Calculated properties

DFT (r2SCAN) predicts that AlCuTi6 [P-6m2] has a calculated E_gap of 0.00 eV.

r2SCAN + spin-orbit coupling gives PbSCl [C2/m] an energy separation of the spin-split valence bands of 0.00 meV, a k-linear spin-splitting coefficient of the valence band of 0.00 eV Å, a conduction-band spin splitting of 0.00 meV and a coefficient α of the linear-in-k spin splitting in the conduction band of 0.00 eV Å.

DFT (r2SCAN) predicts that Au3GaZn4 [P4/mmm] has an interband part of Im ε(ω) at a photon energy of 0.5 eV of 109, an interband part of Im ε(ω) at a photon energy of 0.75 eV of 82, an interband part of Im ε(ω) at a photon energy of 1 eV of 47, an interband part of Im ε(ω) at a photon energy of 1.25 eV of 39, an interband part of Im ε(ω) at a photon energy of 1.5 eV of 23 and an interband part of Im ε(ω) at a photon energy of 2 eV of 22.

DFT (r2SCAN) predicts that MgMoPd6 [P4/mmm] has a C11 of 261 GPa, a C12 of 140 GPa, a C13 of 135 GPa, a C33 of 246 GPa, a C44 of 102 GPa and a C66 of 110 GPa.

DFT (r2SCAN) gives Ni8P2S [C2/m] a volume of 10.9 A^3/atom.

DFT (r2SCAN) gives Ga5ScZn [P4/mmm] a reflectivity for light of wavelength 450 nm of 68 %, a reflectivity for light of wavelength 550 nm of 72 %, a reflectivity for light of wavelength 633 nm of 74 % and a reflectivity for light of wavelength 650 nm of 74 %.

hybrid DFT (HSE06) predicts that Cu2SSe2Zr [C2/m] has a calculated smallest direct band-gap energy Eg,dir of 1.44 eV and a bandgap calculated with spin–orbit coupling (SOC) of 1.08 eV.

r2SCAN+rVV10 predicts that TaTe4Ti [P2/m] has a C46 of 5.7 GPa.

DFT (r2SCAN) predicts that Sc4ZrCo [P4/mmm] has a real part of the dielectric constant at a wavelength of 633 nm of -1.2 and an imaginary part of the dielectric function at 633 nm of 15.

DFT (r2SCAN) predicts that Bi6Ti6Zr [P6/mmm] has an average QTAIM charge of Zr of 1.27 e, an average QTAIM charge of Ti of 0.85 e and an average QTAIM charge of Bi of -1.06 e.

DFT (r2SCAN) gives N8Na4Np3Ta [R-3m] a volume of 14.0 A^3/atom.

DFT (r2SCAN) predicts that B6Ba7O18Pd [R-3] has a formation energy per atom of -2.78 eV atom⁻¹.

r2SCAN+rVV10 predicts that CsCuZrTeS2 [Cmcm] has a reflectivity for light of wavelength 450 nm of 38 %, a reflectivity for light of wavelength 550 nm of 32 %, a reflectivity for light of wavelength 633 nm of 36 % and a reflectivity for light of wavelength 650 nm of 36 %.

DFT (r2SCAN) predicts that CuZn2F8 [C2/m] has a Fermi-level DOS projected onto Cu 3d orbitals (per eV per Cu atom) of 0.22, a Fermi-level DOS projected onto Zn 3d orbitals (per eV per Zn atom) of 0.26 and a Fermi-level DOS projected onto F 2p orbitals (per eV per F atom) of 0.19.

hybrid DFT (HSE06) gives Ba4Cl10Pb [R-3m] a calculated smallest direct band-gap energy Eg,dir of 5.56 eV, a bandgap calculated with spin–orbit coupling (SOC) of 4.52 eV and a calculated SOC-corrected minimum direct gap of 4.81 eV.

DFT (r2SCAN) predicts that Ca2CoGe4Pt3 [P-4m2] has a magnetic moment of 0.00 μB/atom.